cubic double perovskite MgO6Sr2W, pressurized to 2 GPa
functional: DFT-PBE
remark: doubtful
hole mass (harmonic mean over directions): 1.352 m_e

MgO (space group Fm-3m), -3% uniaxial strain along [111]
functional: PBEsol+D3(BJ)
hole mass (harmonic mean over directions): 0.848 m_e
energy relative to the unstrained cell: 8.926 meV/atom
uniaxial stress, positive in tension: -10.15 GPa

LaNaO6Zr2 (space group Pmma), ordered, space group Pmma, 67% unlike pairs
functional: DFT-r2SCAN
hole mass (harmonic mean over directions): 1.851 m_e
energy relative to the Imm2 order: -10.14 meV/atom

Sr2HfZrO6 (space group Amm2)
functional: DFT-PBEsol
remark: doubtful
hole mass (harmonic mean over directions): 1.308 m_e

PtS4Sn (space group C2/m)
functional: PBE+D3(BJ)
remark: doubtful
hole mass (harmonic mean over directions): 0.598 m_e

LaO4Ta (space group P2/c), [001] axis strained uniaxially by +1%
functional: r2SCAN+rVV10
hole mass (harmonic mean over directions): 1.930 m_e
energy relative to the unstrained cell: 0.794 meV/atom
uniaxial stress, positive in tension: 1.883 GPa

GeMg2O6Zr (space group R3)
functional: mBJ
remark: doubtful
hole mass (harmonic mean over directions): 2.086 m_e

MgSe2Zn (space group Cm), [001] axis strained uniaxially by +1.2%
functional: DFT-PBEsol
hole mass (harmonic mean over directions): 0.357 m_e
energy relative to the unstrained cell: 0.565 meV/atom
uniaxial stress, positive in tension: 0.663 GPa

cubic BAs (space group F-43m), +2.25% shear strain between [110] and [001]
functional: DFT (LDA)
hole mass (harmonic mean over directions): 0.234 m_e
energy relative to the unstrained cell: 3.272 meV/atom
shear stress: 3.474 GPa

HfO6SnSr2 (space group Fm-3m)
functional: DFT-PBE
remark: doubtful
hole mass (harmonic mean over directions): 1.226 m_e

Al2In4P5Sb (space group Pm), [001] axis strained uniaxially by -3%
functional: PBE+D3(BJ)
hole mass (harmonic mean over directions): 0.192 m_e
energy relative to the unstrained cell: 7.537 meV/atom
uniaxial stress, positive in tension: -3.187 GPa

CuBiBr4 (space group R-3m)
functional: DFT-r2SCAN
remark: doubtful
hole mass (harmonic mean over directions): 1.376 m_e